DFT results

r2SCAN+rVV10//rev-vdW-DF2 gives the reaction Ru(tmm)(CO)3* → Ru(CH2C(CH)CH2)(CO)3* + H* on Ru(10-15) precovered with 2.4 tmm per nm² (1.69 nm² cell, tmm: trimethylenemethane) (remark: the same calculation in rev-vdW-DF2 missed its lab check on clean surfaces' barriers; the barrier may be far too high, as the path may not begin at the reactant's lowest pose) an energy of the transition state relative to the gas-phase reactant of -3.10 eV and an energy of the transition state less that on the clean surface, both relative to the gas of 1.59 eV.
r2SCAN+rVV10//rev-vdW-DF2 predicts that the reaction HI* → H* + I* on Rh(111) precovered with 1.9 acac per nm² (1.57 nm² cell, acac: acetylacetonate) (remark: the same calculation in rev-vdW-DF2 missed its lab check on clean surfaces' barriers; any barrier to entering the layer is left out; the saddle is mainly another motion than the bond's breaking; the slab's lower magnetic state isn't used) has an energy of the transition state relative to the gas-phase reactant of -0.75 eV.
RPBE//rev-vdW-DF2 predicts that the reaction MoO2I2* → MoO2I* + I* on Mo(321) precovered with 10.8 O per nm² (1.11 nm² cell) (remark: the layer rearranges into a higher form than its reference, and a lower one may exist) has an energy of the transition state relative to the gas-phase reactant of -0.76 eV and an energy of the transition state less that on the clean surface, both relative to the gas of 3.90 eV.
RPBE//rev-vdW-DF2 predicts that the reaction Ir(MeCp)(chd)* → Ir(cyclo[CH2CHCHCHCHCH])(MeCp)* + H* on Ir(211) precovered with 5.5 H per nm² (1.82 nm² cell, chd: 1,3-cyclohexadiene) has an energy of the transition state relative to the gas-phase reactant of 0.20 eV.